We ran PBE+D3(BJ) on ordered Al₀.₂In₀.₈As₀.₆Sb₀.₄ (Cm, no. 8) (remark: doubtful: it includes the strain energy of another functional's geometry) and found that its ΔH_mix relative to In₅As₃Sb₂ (Cm) and Al₅As₃Sb₂ (Cm) is 5.704 meV per atom.